Simulation summary

bond scission in SiH$_3$CH$_3$* yielding SiH$_2$CH$_3$* + H* on Si-terminated NbSi$_2$(10-12) after adsorption of an additional 13.7 Si atoms nm⁻², cell cross-section 1.53 nm^2 by harmonic transition-state theory on RPBE//rev-vdW-DF2 (remark: the layer has a lower arrangement that the search missed) -> log10 of the reverse reaction rate per site in s⁻¹ at unit coverages and 300 °C -2.4, base-10 logarithm of the reactive sticking coefficient at 300 °C -12.6
SiH$_2$I$_2$* → SiHI$_2$* + H* step on Si-terminated t-MoSi$_2$(112) at a C$_6$H$_6$ precoverage of 1.8 nm⁻², cell cross-section 1.65 nm^2 by harmonic transition-state theory on optB88-vdW//rev-vdW-DF2 (remark: the same calculation in rev-vdW-DF2 missed its lab check on clean surfaces' barriers; an adsorbed state may be short-lived) -> log10 of the reverse reaction rate per site in s⁻¹ at unit coverages and 300 °C 1.9
Pt(CH$_3$)$_2$(CO)$_2$* → Pt(CH$_3$)(CO)$_2$* + CH$_3$* on Pt(111) by harmonic transition-state theory on rev-vdW-DF2 (remark: this method missed its lab check on barriers; a ligand is bound by another atom than usual) -> log10 of the reverse reaction rate per site in s⁻¹ at unit coverages and 300 °C 3.7
formation of Mo(PF$_3$)$_3$* and N* from MoN(PF$_3$)$_3$* on the Mo/N-terminated β-Mo$_2$N(001) slab by harmonic transition-state theory on r2SCAN+rVV10//rev-vdW-DF2 (remark: the same calculation in rev-vdW-DF2 missed its lab check on barriers) -> log10 of the reverse reaction rate per site in s⁻¹ at unit coverages and 300 °C 8.9
reaction Cl2* → 2 Cl* on Si-terminated C49-TiSi2(021) (axes a < c < b) by harmonic transition-state theory on optB88-vdW//rev-vdW-DF2 (remark: the same calculation in rev-vdW-DF2 missed its lab check on barriers; no saddle, as the path falls straight to the products; a reactant or product has no intact minimum) -> log10 of the reverse reaction rate per site in s⁻¹ at unit coverages and 300 °C -24.5
reaction Al(EtCp)Cl* → AlCl* + (EtCp)* on Al/Ru-terminated RuAl(110) by harmonic transition-state theory on r2SCAN+rVV10//rev-vdW-DF2 (remark: the same calculation in rev-vdW-DF2 missed its lab check on barriers; the slab's lower magnetic state isn't used) -> log10 of the reverse reaction rate per site in s⁻¹ at unit coverages and 300 °C 8.0
CFCCHC(CF$_2$)O* dissociating to CF$_2$CCHCCF* + O* on Al/Cu-terminated θ-CuAl$_2$(101) by harmonic transition-state theory on optB88-vdW//rev-vdW-DF2 (remark: the same calculation in rev-vdW-DF2 missed its lab check on barriers) -> log10 of the reverse reaction rate per site in s⁻¹ at unit coverages and 300 °C -3.7
surface reaction SiH$_3$CH$_3$* → SiH$_2$CH$_3$* + H* over NiSi(111) (Ni/Si termination) at an iPr-dad coverage of 0.6 per nm², 1.54 nm² cell, iPr-dad: 1,4-diisopropyl-1,4-diazabutadiene by harmonic transition-state theory on optB88-vdW//rev-vdW-DF2 (remark: the same calculation in rev-vdW-DF2 missed its lab check on clean surfaces' barriers; the saddle is mainly another motion than the bond's breaking) -> log10 of the reverse reaction rate per site in s⁻¹ at unit coverages and 300 °C -0.2, log10(s$_r$) at 300 °C, with s$_r$ the reactive sticking coefficient without blocking by the layer -1.9